Calculated properties

- Mo(acac)2* → Mo(CH₃C(O)CHC(CH₂)O)(acac)* + H* on Mo(321), acac: acetylacetonate: harmonic transition-state theory on rev-vdW-DF2 (remark: this method missed its lab check on barriers) log10 of the forward rate constant in s⁻¹ (200 °C) 12.9, log10 of the forward rate constant in s⁻¹ (300 °C) 13.0, log10 of the forward rate constant in s⁻¹ (400 °C) 13.1, log10 of the backward rate constant in s⁻¹ (300 °C, per site at unit coverages) 5.0
- the reaction CH2N* → HCN* + H* on Si-terminated HfSi(210) (axes b < c < a): harmonic transition-state theory on rev-vdW-DF2 (remark: this method missed its lab check on barriers) log10 of the forward rate constant in s⁻¹ (200 °C) 2.4, log10 of the forward rate constant in s⁻¹ (300 °C) 4.4, log10 of the forward rate constant in s⁻¹ (400 °C) 5.7, log10 of the backward rate constant in s⁻¹ (300 °C, per site at unit coverages) 8.8
- CH₃CHCHCH₂(ads) → CH₂CHCHCH₂(ads) + H(ads) on the Ru(101̄5) surface: harmonic transition-state theory on r2SCAN+rVV10//rev-vdW-DF2 (remark: the same calculation in rev-vdW-DF2 missed its lab check on barriers) log10 of the forward rate constant in s⁻¹ (200 °C) 13.0, log10 of the forward rate constant in s⁻¹ (300 °C) 13.1, log10 of the forward rate constant in s⁻¹ (400 °C) 13.1, log10 of the backward rate constant in s⁻¹ (300 °C, per site at unit coverages) 6.5
- H atom transfer from adsorbed CHCHC to the Al-terminated Al₃Ti(110) surface, leaving CHCC*: harmonic transition-state theory on r2SCAN+rVV10//rev-vdW-DF2 (remark: the same calculation in rev-vdW-DF2 missed its lab check on barriers; the surface itself rearranges; the saddle is mainly another motion than the bond's breaking) log10 of the forward rate constant in s⁻¹ (200 °C) -1.0, log10 of the forward rate constant in s⁻¹ (300 °C) 1.4, log10 of the forward rate constant in s⁻¹ (400 °C) 3.2, log10 of the backward rate constant in s⁻¹ (300 °C, per site at unit coverages) 2.6
- SiClI₃(ads) → SiClI₂(ads) + I(ads) on NiSi(111) with mixed Ni/Si termination: harmonic transition-state theory on optB88-vdW//rev-vdW-DF2 (remark: the same calculation in rev-vdW-DF2 missed its lab check on barriers; the saddle is mainly another motion than the bond's breaking) log10 of the forward rate constant in s⁻¹ (200 °C) 11.9, log10 of the forward rate constant in s⁻¹ (300 °C) 12.2, log10 of the forward rate constant in s⁻¹ (400 °C) 12.3, log10 of the backward rate constant in s⁻¹ (300 °C, per site at unit coverages) -3.8, log10 of the reaction probability per collision from the gas (300 °C) 0.0
- H atom transfer from adsorbed AlHBr₂ to the Al-terminated Al₃Ta(110) surface, leaving AlBr₂*: harmonic transition-state theory on r2SCAN+rVV10//rev-vdW-DF2 (remark: the same calculation in rev-vdW-DF2 missed its lab check on barriers) log10 of the forward rate constant in s⁻¹ (200 °C) 5.6, log10 of the forward rate constant in s⁻¹ (300 °C) 7.1, log10 of the forward rate constant in s⁻¹ (400 °C) 8.1, log10 of the reaction probability per collision from the gas (300 °C) 0.0
- conversion of (acac)Al(CH₃CH(CH₂)CH₃)2* to (acac)Al(CH₃CH(CH₂)CH₃)* plus CH₃CH(CH₂)CH₃* on CoAl(110) terminated by both Al and Co atoms, acac: acetylacetonate: harmonic transition-state theory on optB88-vdW//rev-vdW-DF2 (remark: the same calculation in rev-vdW-DF2 missed its lab check on barriers; the program warned about an electronic state; an earlier saddle may be higher) log10 of the forward rate constant in s⁻¹ (200 °C) 4.2, log10 of the forward rate constant in s⁻¹ (300 °C) 5.7, log10 of the forward rate constant in s⁻¹ (400 °C) 6.8, log10 of the backward rate constant in s⁻¹ (300 °C, per site at unit coverages) -0.4, log10 of the reaction probability per collision from the gas (300 °C) 0.0
- CH₂CCHC_ads → CHCCHC_ads + H_ads on aluminum-terminated theta-phase CuAl₂(001): harmonic transition-state theory on rev-vdW-DF2 (remark: this method missed its lab check on barriers; the surface itself rearranges) log10 of the forward rate constant in s⁻¹ (200 °C) 0.5, log10 of the forward rate constant in s⁻¹ (300 °C) 2.7, log10 of the forward rate constant in s⁻¹ (400 °C) 4.3, log10 of the backward rate constant in s⁻¹ (300 °C, per site at unit coverages) 8.8
- HCOO(ads) → CO₂(ads) + H(ads) on the Rh(211) surface: harmonic transition-state theory on RPBE//rev-vdW-DF2 log10 of the forward rate constant in s⁻¹ (200 °C) -1.3, log10 of the forward rate constant in s⁻¹ (300 °C) 1.1, log10 of the forward rate constant in s⁻¹ (400 °C) 2.8, log10 of the backward rate constant in s⁻¹ (300 °C, per site at unit coverages) 5.0
- CF₃C(O)O(ads) → CF₃CO(ads) + O(ads) on the Ir(211) surface: harmonic transition-state theory on r2SCAN+rVV10//rev-vdW-DF2 (remark: the same calculation in rev-vdW-DF2 missed its lab check on barriers) log10 of the forward rate constant in s⁻¹ (200 °C) 0.3, log10 of the forward rate constant in s⁻¹ (300 °C) 2.4, log10 of the forward rate constant in s⁻¹ (400 °C) 3.9, log10 of the backward rate constant in s⁻¹ (300 °C, per site at unit coverages) 0.1
- H atom transfer from adsorbed SiHBr₂ to the Si-terminated (112) surface of tetragonal WSi₂, leaving SiBr₂*: harmonic transition-state theory on r2SCAN+rVV10//rev-vdW-DF2 (remark: the same calculation in rev-vdW-DF2 missed its lab check on barriers) log10 of the forward rate constant in s⁻¹ (200 °C) 6.5, log10 of the forward rate constant in s⁻¹ (300 °C) 7.5, log10 of the forward rate constant in s⁻¹ (400 °C) 8.2, log10 of the backward rate constant in s⁻¹ (300 °C, per site at unit coverages) 3.5
- elementary step COH* + * → OH* + C* on Pt(111): harmonic transition-state theory on r2SCAN+rVV10//rev-vdW-DF2 (remark: the same calculation in rev-vdW-DF2 missed its lab check on barriers) log10 of the forward rate constant in s⁻¹ (200 °C) -7.6, log10 of the forward rate constant in s⁻¹ (300 °C) -4.1, log10 of the forward rate constant in s⁻¹ (400 °C) -1.5, log10 of the backward rate constant in s⁻¹ (300 °C, per site at unit coverages) 5.8
- reaction Mo((CH3)3CN)2(N(CH3)2)(NH2)* → Mo((CH3)3CN)2(HN(CH3)2)(NH)* on Mo/N-terminated β-Mo2N(001): harmonic transition-state theory on r2SCAN+rVV10//rev-vdW-DF2 (remark: the same calculation in rev-vdW-DF2 missed its lab check on barriers) log10 of the forward rate constant in s⁻¹ (200 °C) -6.8, log10 of the forward rate constant in s⁻¹ (300 °C) -3.1, log10 of the forward rate constant in s⁻¹ (400 °C) -0.5, log10 of the backward rate constant in s⁻¹ (300 °C) 9.9
- conversion of the adsorbates Al(CH₃CH(CH₂)CH₃)3Cl and RuCl₃ into the adsorbates Al(CH₃CH(CH₂)CH₃)2Cl and Ru(CH₃CH(CH₂)CH₃)Cl₃ on RuAl(100) terminated by aluminum: harmonic transition-state theory on rev-vdW-DF2 (remark: this method missed its lab check on barriers; a bond is so stretched that an adsorbate may be little more than its pieces; the barrier may be far too high, as the path may not begin at the reactant's lowest pose; only an estimate, as no saddle converged) log10 of the forward rate constant in s⁻¹ (200 °C, per site at unit coverages) 2.0, log10 of the forward rate constant in s⁻¹ (300 °C, per site at unit coverages) 3.7, log10 of the forward rate constant in s⁻¹ (400 °C, per site at unit coverages) 4.9
- reaction NH* + O* → OH* + N* on Si-terminated C54-TiSi2(111): harmonic transition-state theory on rev-vdW-DF2 (remark: this method missed its lab check on barriers) log10 of the forward rate constant in s⁻¹ (200 °C, per site at unit coverages) 8.6, log10 of the forward rate constant in s⁻¹ (300 °C, per site at unit coverages) 9.3, log10 of the forward rate constant in s⁻¹ (400 °C, per site at unit coverages) 9.9, log10 of the backward rate constant in s⁻¹ (300 °C, per site at unit coverages) 12.0
- the reaction HCOOH* + I* → HCOO* + HI* on Cu(111): harmonic transition-state theory on r2SCAN+rVV10//rev-vdW-DF2 (remark: the same calculation in rev-vdW-DF2 missed its lab check on barriers) log10 of the forward rate constant in s⁻¹ (200 °C, per site at unit coverages) 0.2, log10 of the forward rate constant in s⁻¹ (300 °C, per site at unit coverages) 2.3, log10 of the forward rate constant in s⁻¹ (400 °C, per site at unit coverages) 3.8, log10 of the backward rate constant in s⁻¹ (300 °C, per site at unit coverages) 12.3